First-principles data

When a neutral He atom interacting with a neutral Os atom in vacuum (lowest unrestricted SCF solution located) is calculated with scalar-relativistic ωB97M-V (remark: unlike r2SCAN's), the N↑ − N↓ at 0.8 Å separation is 2, the N↑ − N↓ at 0.9 Å separation is 2, the N↑ − N↓ at 1 Å separation is 2, the N↑ − N↓ at 1.1 Å separation is 2 and the N↑ − N↓ at 1.2 Å separation is 2. When an isolated pair of neutral C and Ni atoms (lowest electronic state found, spin-unrestricted) is calculated with scalar-relativistic CCSD(T) (remark: unlike r2SCAN's), the N↑ − N↓ at 1 Å separation is 0.00 and the N↑ − N↓ at 1.1 Å separation is 0.00. When the Rb–Rb pair (neutral atoms, isolated) (lowest unrestricted SCF solution located) is calculated with scalar-relativistic ωB97M-V (remark: unlike r2SCAN's), the N↑ − N↓ at 1 Å separation is 0.00, the N↑ − N↓ at 1.2 Å separation is 2 and the N↑ − N↓ at 1.3 Å separation is 2. We ran scalar-relativistic Hartree-Fock on a neutral Al atom interacting with a neutral Xe atom in vacuum (lowest unrestricted SCF solution located) (remark: unlike r2SCAN's) and found that its N↑ − N↓ at 0.8 Å separation is 3, its N↑ − N↓ at 0.9 Å separation is 3, its N↑ − N↓ at 1 Å separation is 3 and its N↑ − N↓ at 1.1 Å separation is 3. When a neutral As atom interacting with a neutral Cs atom in vacuum (lowest unrestricted SCF solution located) is calculated with scalar-relativistic Hartree-Fock (remark: unlike r2SCAN's), the N↑ − N↓ at 0.45 Å separation is 2, the N↑ − N↓ at 0.5 Å separation is 4 and the N↑ − N↓ at 2.4 Å separation is 2. We ran scalar-relativistic r²SCAN on a neutral Cu atom interacting with a neutral La atom in vacuum (lowest unrestricted SCF solution located) (remark: spin-contaminated, so the true ground state's may differ) and found that its N↑ − N↓ at 0.3 Å separation is 0.00, its N↑ − N↓ at 0.35 Å separation is 0.00 and its N↑ − N↓ at 0.4 Å separation is 0.00. When an isolated pair of neutral Y and Rh atoms (lowest electronic state found, spin-unrestricted) is calculated with scalar-relativistic CCSD(T) (remark: unlike r2SCAN's), the N↑ − N↓ at 0.5 Å separation is 0.00 and the N↑ − N↓ at 0.7 Å separation is 0.00. When a neutral Ga atom interacting with a neutral I atom in vacuum (lowest unrestricted SCF solution located) is calculated with scalar-relativistic r²SCAN, the N↑ − N↓ at 1.4 Å separation is 0.00, the N↑ − N↓ at 1.5 Å separation is 0.00, the N↑ − N↓ at 1.6 Å separation is 0.00, the N↑ − N↓ at 1.8 Å separation is 0.00, the N↑ − N↓ at 2 Å separation is 0.00 and the N↑ − N↓ at 2.2 Å separation is 0.00. When a neutral P atom interacting with a neutral Pb atom in vacuum (lowest unrestricted SCF solution located) is calculated with scalar-relativistic Hartree-Fock (remark: unlike r2SCAN's), the N↑ − N↓ at 0.3 Å separation is 1 and the N↑ − N↓ at 0.35 Å separation is 1. When a neutral As atom interacting with a neutral Re atom in vacuum (lowest unrestricted SCF solution located) is calculated with scalar-relativistic CCSD(T) (remark: unlike r2SCAN's), the N↑ − N↓ at 1.4 Å separation is 2, the N↑ − N↓ at 1.5 Å separation is 2, the N↑ − N↓ at 1.6 Å separation is 2 and the N↑ − N↓ at 1.8 Å separation is 2. We ran scalar-relativistic MP2 on a neutral Y atom interacting with a neutral Ta atom in vacuum (lowest unrestricted SCF solution located) (remark: less sure, as one determinant describes the pair poorly; unlike r2SCAN's) and found that its N↑ − N↓ at 2.2 Å separation is 0.00. We ran scalar-relativistic Hartree-Fock on a neutral Ga atom interacting with a neutral Se atom in vacuum (lowest unrestricted SCF solution located) (remark: unlike r2SCAN's) and found that its N↑ − N↓ at 0.25 Å separation is 3.